First-principles data

r2SCAN run on AuGe₄Ir₃Y₂ (P4̄m2) finished: ε″ (interband, 3 eV) = 9.6, ε″ (interband, 5 eV) = 8.1
r2SCAN+rVV10 run on BaBiSn₂Sr (Imm2) finished: ε″ (interband, 0.5 eV) = 8.3, ε″ (interband, 0.75 eV) = 10, ε″ (interband, 1 eV) = 13, ε″ (interband, 1.25 eV) = 15, ε″ (interband, 1.5 eV) = 14, ε″ (interband, 2 eV) = 13
r2SCAN run on CN₂Ti₃ (Immm) finished: ε″ (interband, 3 eV) = 7.6, ε″ (interband, 5 eV) = 10
r2SCAN run on GePtTa (Pnma) finished: ε″ (interband, 0.5 eV) = 56, ε″ (interband, 0.75 eV) = 28, ε″ (interband, 1 eV) = 24, ε″ (interband, 1.25 eV) = 21, ε″ (interband, 1.5 eV) = 25, ε″ (interband, 2 eV) = 17
r2SCAN run on Ti2Fe3Ge (P63/mmc) finished: ε″ (interband, 0.5 eV) = 71, ε″ (interband, 0.75 eV) = 57, ε″ (interband, 1 eV) = 47, ε″ (interband, 1.25 eV) = 38, ε″ (interband, 1.5 eV) = 33, ε″ (interband, 2 eV) = 26
r2SCAN run on NiAu (P4/nmm) finished: ε″ (interband, 0.5 eV) = 107, ε″ (interband, 0.75 eV) = 74, ε″ (interband, 1 eV) = 49, ε″ (interband, 1.25 eV) = 38, ε″ (interband, 1.5 eV) = 26, ε″ (interband, 2 eV) = 14
r2SCAN run on La2Au4GeSi3 (P-4m2) finished: ε″ (interband, 0.5 eV) = 53, ε″ (interband, 0.75 eV) = 42, ε″ (interband, 1 eV) = 30, ε″ (interband, 1.25 eV) = 19, ε″ (interband, 1.5 eV) = 15, ε″ (interband, 2 eV) = 21
r2SCAN run on CaS₈Ta₄ (P6₃/mmc) finished: ε″ (interband, 3 eV) = 6.6, ε″ (interband, 5 eV) = 8.0
r2SCAN run on Ca₃Cu₂Zn₇ (R3̄m) finished: ε″ (interband, 0.5 eV) = 119, ε″ (interband, 0.75 eV) = 56, ε″ (interband, 1 eV) = 39, ε″ (interband, 1.25 eV) = 28, ε″ (interband, 1.5 eV) = 21, ε″ (interband, 2 eV) = 8.5
r2SCAN run on Co₄MnTi₃ (R3̄m) finished: ε″ (interband, 0.5 eV) = 64, ε″ (interband, 0.75 eV) = 32, ε″ (interband, 1 eV) = 17, ε″ (interband, 1.25 eV) = 12, ε″ (interband, 1.5 eV) = 15, ε″ (interband, 2 eV) = 23
r2SCAN run on Cu₅Ga₄Mg₂ (Fmmm) finished: ε″ (interband, 0.5 eV) = 40, ε″ (interband, 0.75 eV) = 42, ε″ (interband, 1 eV) = 58, ε″ (interband, 1.25 eV) = 53, ε″ (interband, 1.5 eV) = 39, ε″ (interband, 2 eV) = 22
r2SCAN run on PdSn₄Y₂ (Amm2) finished: ε″ (interband, 3 eV) = 15, ε″ (interband, 5 eV) = 8.1
r2SCAN run on ScB2C (Pbam) finished: ε″ (interband, 3 eV) = 7.5, ε″ (interband, 5 eV) = 7.4
r2SCAN run on PtSSb (P2₁3) finished: ε″ (interband, 0.5 eV) = 95, ε″ (interband, 0.75 eV) = 38, ε″ (interband, 1 eV) = 27, ε″ (interband, 1.25 eV) = 14, ε″ (interband, 1.5 eV) = 11, ε″ (interband, 2 eV) = 8.3
r2SCAN run on BiPd₆Pt (P4/mmm) finished: ε″ (interband, 3 eV) = 14, ε″ (interband, 5 eV) = 5.6
r2SCAN run on MoNbTiZn (P4mm) finished: ε″ (interband, 3 eV) = 23, ε″ (interband, 5 eV) = 11